First-principles data

ScAl7N8 in Cm, Be on Sc's site, an ordered alloy by HSE06 → distance from the Be atom to its nearest neighbour, N (charge 0) 1.70 Å, displacement of the Be atom from the lattice site (charge 0) 0.36 Å